{"compound": "LuMo5", "space_group": "P4/mmm", "system": "-1% uniaxial strain along [100]", "method": "PET-OMAD-S (machine-learned potential)", "lowest optical phonon at the zone centre (negative if imaginary) [cm⁻¹]": 76.10}
{"compound": "CdLiKS2", "space_group": "I-4m2", "method": "r²SCAN", "hole mass (harmonic mean over directions) [m_e]": 0.848}
{"compound": "MoCoRh5Pb", "space_group": "Pmmm", "method": "HSE06", "energy of formation [eV per atom]": -0.07}
{"compound": "K4SeS5", "space_group": "Cm", "method": "PBEsol", "remark": "without LO-TO splitting", "top optical phonon [cm⁻¹]": 439}
{"compound": "Zn2GaZr", "space_group": "I4/mmm", "system": "on the lattice of ZrGaAl2", "method": "PBEsol", "density of states within about 0.2 eV of the Fermi level [states/eV per atom]": 0.749, "mean Fermi velocity [10⁵ m/s]": 4.494}
{"compound": "NiYLiSi", "space_group": "F-43m", "system": "on the lattice of LiYPdSi", "method": "r²SCAN", "net moment [μB per atom]": 0.00}
{"compound": "In4ZnCdO8", "space_group": "R3m", "system": "+1.6% biaxial strain in the (0001) plane", "method": "PBEsol", "calculated smallest direct gap [eV]": 0.326}
{"compound": "AlZnBS4", "space_group": "I-4", "method": "r²SCAN", "calculated band gap [eV]": 3.45}
{"compound": "SnTi3C", "space_group": "Pm-3m", "method": "LDA", "lowest optical phonon at the zone centre (negative if imaginary) [cm⁻¹]": 171.9}
{"compound": "caesium hexafluoroosmate(V)", "space_group": "R-3m", "method": "HSE06", "remark": "doubtful: two programs disagree under PBEsol", "mean distance from the Cs site to its 12 nearest neighbours [Å]": 3.291}
{"compound": "SrAgGa2Sn", "space_group": "Imm2", "method": "HSE06", "calculated band gap [eV]": 0.00}
{"compound": "AlGa3N2As2", "space_group": "R3m", "method": "r2SCAN+rVV10", "density of states within about 0.2 eV of the Fermi level [states/eV per atom]": 0.108}
{"compound": "CaPtWO6", "space_group": "P312", "method": "r²SCAN", "remark": "without LO-TO splitting", "top optical phonon [cm⁻¹]": 767}
{"compound": "Zn3BeTe4", "space_group": "P-4m2", "system": "-2.4% biaxial strain in the (100) plane", "method": "r²SCAN", "lattice constant c [Å]": 11.76, "density [g/cm³]": 5.670, "mean distance to the nearest neighbour [Å]": 2.549, "shortest distance from Te to its first shell of neighbours [Å]": 2.458, "longest distance from Te to its first shell of neighbours [Å]": 2.621, "strain normal to the (100) plane [%]": 1.700}
{"compound": "Al4Cu2NiCoPt2", "space_group": "Cm", "method": "HISS+SOC", "remark": "doubtful: the cells may be in different spin or electronic states, so their differences needn't come from the stated change", "density of states within about 0.4 eV of the Fermi level [states/eV per atom]": 0.328}
{"compound": "AuTa4C2P", "space_group": "P-6m2", "method": "r2SCAN+SOC", "energy of formation [eV per atom]": -0.70}